DFT results

Formula & Space group & Theory & G [GPa] & Young's modulus E [GPa] \\
\hline
ScTi14Re5OsB18 & Amm2 & r²SCAN & 190 & 457 \\